DFT results

Formula & System & Functional & Remark & Indium-115 quadrupolar coupling C_Q [MHz] \\
\hline
amorphous InGaZnO4 cooled from the melt at 3 K/ps & In atom (bonded to 5 O at 2.07 to 2.24 Å), sample 1, generated by quenching, no defect introduced & r2SCAN with semicore states & such values missed their lab check, which had only other elements; a learned potential made the glass & -158 \\